DFT results

LaSi2Zn2 in P4/mmm, tetragonal, in the Mg2LaSi2 lattice by r²SCAN => mean distance to the nearest neighbour 2.719 Å, mean distance from the Zn site to its 8 nearest neighbours 2.899 Å
Mo5Pd in P4/mmm, tetragonal, in the Ta5Pd lattice by r²SCAN => mean distance to the nearest neighbour 2.796 Å, mean distance from the Mo site to its 14 nearest neighbours 3.017 Å
Fe2PdTi3 in P4/mmm, tetragonal, (001) biaxial strain, ε∥ = +3%, ε⊥ = 0 by r²SCAN => mean distance to the nearest neighbour 2.625 Å, shortest distance from Pd to its first shell of neighbours 2.834 Å, longest distance from Pd to its first shell of neighbours 2.978 Å
SrCu2GeS4 in I-42m, on the lattice of CaCu2GeS4 by HSE => mean distance to the nearest neighbour 2.317 Å, mean distance from the Sr site to its 4 nearest neighbours 2.833 Å
Co4Ge4Ta3 in Immm, orthorhombic, in the Zr3Co4Ge4 lattice by r²SCAN => mean distance to the nearest neighbour 2.486 Å, mean distance from the Ta site to its first shell of neighbours 2.807 Å
Co6PtRh in P4/mmm, tetragonal, (100) biaxial strain, ε∥ = -4.5%, ε⊥ = 0 by GGA-PBEsol => mean distance to the nearest neighbour 2.421 Å, shortest distance from Rh to its first shell of neighbours 2.411 Å, longest distance from Rh to its first shell of neighbours 2.489 Å
O3W in P-421m, tetragonal, -2.4% strain along the [001] axis, no transverse cell relaxation by r²SCAN => mean distance to the nearest neighbour 1.800 Å, shortest distance from W to its first shell of neighbours 1.796 Å, longest distance from W to its first shell of neighbours 2.020 Å
O4Pb3 in Pbam, orthorhombic, +1% strain along the [100] axis, no transverse cell relaxation by HSE => mean distance to the nearest neighbour 2.204 Å, shortest distance from O to its first shell of neighbours 2.143 Å, longest distance from O to its first shell of neighbours 2.495 Å
MnTaNb in P3m1, on the lattice of TiTaNb by GGA-PBEsol => mean distance to the nearest neighbour 2.791 Å, mean distance from the Mn site to its 14 nearest neighbours 3.010 Å
Co4Ga2MgV in P4/mmm, tetragonal, in the MgVRh4Ga2 lattice by GGA-PBEsol => mean distance to the nearest neighbour 2.565 Å, mean distance from the Co site to its 14 nearest neighbours 2.777 Å
WV3O8 in P2/m, +2.4% shear strain between [010] and [001] by GGA-PBEsol => mean distance to the nearest neighbour 1.906 Å, shortest distance from W to its first shell of neighbours 1.915 Å, longest distance from W to its first shell of neighbours 2.007 Å
Al2AsGa3NP3 in C2221, orthorhombic, (001) biaxial strain, ε∥ = +1.5%, ε⊥ = 0 by r²SCAN => mean distance to the nearest neighbour 2.192 Å, shortest distance from As to its first shell of neighbours 2.466 Å, longest distance from As to its first shell of neighbours 2.488 Å
AlAs2Ga5Sb4 in C2, monoclinic, in the Ga5AlP2Sb4 lattice by r²SCAN => mean distance to the nearest neighbour 2.502 Å, mean distance from the As site to its 4 nearest neighbours 2.452 Å
Fe2Cr3O12 in P21/c, on the lattice of Fe2Se3O12 by r²SCAN => mean distance to the nearest neighbour 1.673 Å, mean distance from the Cr site to its 4 nearest neighbours 1.638 Å
AuSbSn in R-3m, rhombohedral, in the CuSbSn lattice by GGA-PBEsol => mean distance to the nearest neighbour 2.772 Å, mean distance from the Au site to its 8 nearest neighbours 2.794 Å
FLuO3Se in P-1, triclinic, (001) biaxial strain, ε∥ = -1.5%, ε⊥ = 0 by r²SCAN => mean distance to the nearest neighbour 1.845 Å, shortest distance from O to its first shell of neighbours 1.675 Å, longest distance from O to its first shell of neighbours 1.730 Å
CoGaRuV in F-43m, cubic, in the RuFeCoGa lattice by r²SCAN => mean distance to the nearest neighbour 2.531 Å, mean distance from the V site to its 8 nearest neighbours 2.531 Å
antipolar orthorhombic HfO2, +1.5% [001]/[010] shear strain by r²SCAN => mean distance to the nearest neighbour 2.068 Å, shortest distance from Hf to its first shell of neighbours 2.029 Å, longest distance from Hf to its first shell of neighbours 2.209 Å
Cu3Ti2 in I4/mmm, tetragonal, (001) biaxial strain, ε∥ = +1%, ε⊥ = 0 by GGA-PBEsol => mean distance to the nearest neighbour 2.592 Å, shortest distance from Cu to its first shell of neighbours 2.537 Å, longest distance from Cu to its first shell of neighbours 3.122 Å
CoHf6Se2 in P-62m, hexagonal, +2.4% strain along the [1-100] axis, no transverse cell relaxation by r²SCAN => mean distance to the nearest neighbour 2.711 Å, shortest distance from Co to its first shell of neighbours 2.523 Å, longest distance from Co to its first shell of neighbours 2.538 Å
CaReSb2 in P4/nmm, tetragonal, in the CaMnSb2 lattice by r²SCAN => mean distance to the nearest neighbour 2.951 Å, mean distance from the Re site to its 4 nearest neighbours 2.704 Å
TiCo2Al in P4/mmm, on the lattice of TiRu2Al by r²SCAN => mean distance to the nearest neighbour 2.616 Å, mean distance from the Co site to its 8 nearest neighbours 2.622 Å
FeHg in P4/mmm, tetragonal, in the PtFe lattice by GGA-PBEsol => mean distance to the nearest neighbour 2.642 Å, mean distance from the Hg site to its 12 nearest neighbours 2.661 Å
HfO8VW2 in C222, orthorhombic, in the HfTi2VO8 lattice by r²SCAN => mean distance to the nearest neighbour 1.944 Å, mean distance from the W site to its 6 nearest neighbours 1.944 Å